Computed values

Compound & Symmetry & System & Theory & Remark & Result \\
\hline
Cs2Pd3Te4 & #69 & - & r2SCAN+rVV10 & - & average frequency weighted by the Cs partial VDOS 53 cm-1; average frequency weighted by the Pd partial VDOS 129 cm-1; average frequency weighted by the Te partial VDOS 110 cm-1 \\
Zn2SiS4 & #121 & T = 300 K & DFT-r2SCAN & - & median mean free path of heat-carrying phonons 180 nm; v_median of heat-carrying phonons 2.8 km/s; thermal-conductivity-weighted median phonon lifetime 48 ps \\
Mg2SeS & #156 & - & DFT-r2SCAN & - & mean force-constant self-term for Mg 103 N/m; mean force-constant self-term for Se 119 N/m; mean force-constant self-term for S 117 N/m \\
TlDyTe2 & #166 & valence-band holes & r2SCAN + SOC & The undoped crystal's own electrons and holes change the coefficient by 10 μV/K or more up to 10¹⁸ per cm³ at 900 K, and the second set's often at heavier doping and lower temperature too. Those values hang on the gap, and on giving electrons and holes the same relaxation time. r2SCAN usually makes a gap too narrow. In the DFT code and without spin-orbit coupling, HSE06 gives these bands a gap of 0.95 eV & Seebeck coefficient at 300 K and a carrier concentration of 1e+18 cm⁻³ 286 μV/K; Seebeck coefficient at 300 K and a carrier concentration of 1e+19 cm⁻³ 116 μV/K; Seebeck coefficient at 300 K and a carrier concentration of 1e+20 cm⁻³ 34 μV/K \\